Computed values

At the HSE level, a (100)-oriented surface of Ta2WTiC4 (No. 119) (8.8 Å thick film) (remark: doubtful) shows a density of states within about 0.2 eV of the Fermi level of 0.303 states/eV per atom.

At the r2SCAN-L level, a neutral niobium vacancy defect (site 1 of 2) in TiNb2WAl12 (No. 35) (calculated in a cell of 48 atoms) shows a density of states within about 0.4 eV of the Fermi level of 0.261 states/eV per atom.